Computed values

## intermediate of the gas-phase silylation Ir(hfac)(CO)2 + Si2H6 → Ir(SiH3)(CO)2 + SiH3OC(CF3)(CHC(CF3)(O)), singlet, whose only reacting bonds are the old Ir-O and the new Ir-Si; hfac: hexafluoroacetylacetonate
ωB97X-D3(BJ) results
entropy minus the summed entropies of the isolated reactants, all at 1 bar and 298 K: -158.0 J/(mol K)
length of the additional Ir-Si bond between the two reactants: 2.40 Å
Ir–Si Mayer BO (additional inter-reactant bond): 0.79
Σq_Hirshfeld (atoms of reactant 1): 0.10 e

## reactant-side complex (gas-phase protolysis, NbF4I + HI → NbF3I2 + HF), singlet
ωB97X-D3(BJ) results
entropy minus the summed entropies of the isolated reactants, all at 1 bar and 298 K: -127.8 J/(mol K)
Σq_Hirshfeld (atoms of reactant 1): -0.21 e

## intermediate species in the vapor-phase ligand exchange of RhCl3 with BBr3 producing RhBrCl2 and BBr2Cl, singlet, with both the old and the new bonds
ωB97X-D3(BJ) results
remark: a ground state's spin is unsure
entropy minus the summed entropies of the isolated reactants, all at 1 bar and 298 K: -181.0 J/(mol K)

## precursor complex of the gas-phase O-atom transfer NiCl2 + N2O → NiOCl2 + N2, triplet
ωB97X-D3(BJ) results
entropy minus the summed entropies of the isolated reactants, all at 1 bar and 298 K: -111.7 J/(mol K)
Σq_Hirshfeld (atoms of reactant 1): -0.16 e
Nα − Nβ on the first reactant fragment: 1.96